CsNb2O4 (P4/mmm) was studied in r²SCAN, where its crystal density equals 6.62 g cm⁻³, its ΔE vs. competing phases equals 143 meV/atom, its cohesive energy per atom equals 6.00 eV atom⁻¹ and its Fermi-level density of states equals 0.24 per eV per atom.

Within r²SCAN, Ge4In3Pt3 (Im-3m) is found to have a crystal density of 10.66 g cm⁻³, a ΔE vs. competing phases of 58 meV/atom, a cohesive energy per atom of 4.34 eV atom⁻¹ and a Fermi-level density of states of 0.25 per eV per atom.

Within r²SCAN, Nb5O15Sn3 (Cm) is found to have a crystal density of 5.42 g cm⁻³, a ΔE vs. competing phases of 78 meV/atom, a cohesive energy per atom of 6.13 eV atom⁻¹ and a Fermi-level density of states of 0.15 per eV per atom.

Within r²SCAN, Co4GaGe3 (R3) is found to have a crystal density of 8.87 g cm⁻³, a ΔE vs. competing phases of 39 meV/atom, a cohesive energy per atom of 4.26 eV atom⁻¹ and a Fermi-level density of states of 0.19 per eV per atom.

Within r²SCAN+U, Ba4Cu3F2O6 (I4/mmm) is found to have a crystal density of 6.01 g cm⁻³ and a ΔE vs. competing phases of 81 meV/atom.

double perovskite CaO6Sr2W (P2_1/c) was studied in r²SCAN+rVV10, where its crystal density equals 5.99 g cm⁻³, its ΔE vs. competing phases equals -43 meV/atom and its cohesive energy per atom equals 6.26 eV atom⁻¹.

Within r²SCAN, Al4LaMoNb (I-4m2) is found to have a crystal density of 5.51 g cm⁻³, a ΔE vs. competing phases of 85 meV/atom, a cohesive energy per atom of 4.70 eV atom⁻¹ and a Fermi-level density of states of 0.32 per eV per atom.

BaO4Tb2 (Cmcm) was studied in r²SCAN, where its crystal density equals 7.69 g cm⁻³ and its ΔE vs. competing phases equals 45 meV/atom.

Within r²SCAN, MgZr7C4Bi2H4 (R-3m) is found to have a crystal density of 6.89 g cm⁻³, a cohesive energy per atom of 5.55 eV atom⁻¹ and a Fermi-level density of states of 0.245 per eV per atom.

Within r²SCAN, O2ScY (R-3m) is found to have a crystal density of 4.12 g cm⁻³.

AlGe6Pt8Sn (Pm) was studied in r²SCAN, where its crystal density equals 13.31 g cm⁻³, its ΔE vs. competing phases equals 21 meV/atom, its cohesive energy per atom equals 5.27 eV atom⁻¹ and its Fermi-level density of states equals 0.23 per eV per atom.

B3CoTaW2 (Cmcm) was studied in r²SCAN, where its crystal density equals 14.53 g cm⁻³, its ΔE vs. competing phases equals 13 meV/atom, its cohesive energy per atom equals 7.27 eV atom⁻¹ and its Fermi-level density of states equals 0.42 per eV per atom.

Within r²SCAN, Hf3Th2 (Pbcm) is found to have a crystal density of 12.52 g cm⁻³, a ΔE vs. competing phases of 33 meV/atom, a cohesive energy per atom of 6.16 eV atom⁻¹ and a Fermi-level density of states of 0.93 per eV per atom.

Within r²SCAN, Mg15O48RuTi16 (R3) is found to have a crystal density of 4.07 g cm⁻³, a ΔE vs. competing phases of 31 meV/atom and a cohesive energy per atom of 6.20 eV atom⁻¹.

Within r²SCAN+U, calcite-type BFeO3 is found to have a crystal density of 4.23 g cm⁻³ and a ΔE vs. competing phases of -20 meV/atom. In the lab, it shows a density of 4.28 g/cm³ (trigonal, 298 K, X-ray density).

Within r²SCAN, Al30GeMnO48 (P1) is found to have a crystal density of 4.20 g cm⁻³, a ΔE vs. competing phases of 114 meV/atom and a cohesive energy per atom of 6.25 eV atom⁻¹.